Simulation summary

* CSi (No. 186), Cr on Si's site at the Si core of the basal 90° Shockley partial, 4H polytype, Burgers vector 1/3⟨1-100⟩, line along ⟨11-20⟩, glide plane (0001), core structure: glide set, with the double-period reconstruction, one defect per 12.3 Å of line: HSE06 on r²SCAN geometries (remark: not checked against measurements) most stable charge state at the dislocation core with the Fermi level at mid-gap 0.00 e, lowest-formation-energy charge state in the bulk crystal, EF at midgap 0.00 e, charge transition level ε(+1/0) at the dislocation core, relative to the bulk VBM 1.47 eV, charge transition level ε(0/-1) at the dislocation core, relative to the bulk VBM 1.65 eV, charge transition level ε(+1/0) in the bulk, relative to the VBM 0.01 eV, charge transition level ε(0/-1) in the bulk, relative to the VBM 2.36 eV